Computed values

We ran DFT-HSE06 on a normal C-C bond near the interface between SiO2 and the polar faces of 4H-SiC (model 4) (1.1 Å into the 4H-SiC from interface 1, the Si face, (0001), of 4H-SiC against SiO2, total charge 0, reaction: C-C + HCl → C-Cl + H-C) (remark: one path at one site in one model; more than one step, with one saddle converged; not checked against measurements) and found that its E_TS − E(site⁰) − E(HCl, gas) is 5.60 eV.
We ran DFT-r2SCAN on the oxygen monovacancy in the near-interface region of HfO2/SiO2 on (001) Si0.75Ge0.25 under Si-matched in-plane strain (0.3 Å into the Si0.75Ge0.25 from interface 1, the upper (001) face of Si0.75Ge0.25 against SiO2, total charge 0, reaction: among the atoms of Si-Si + HCl, a step that breaks Si-Si and O-H and forms Si-H and Si-H) (remark: one path at one site in one model; a more direct path may be much lower; not checked against measurements) and found that its E_TS − E(site⁰) − E(HCl, gas) is 0.78 eV.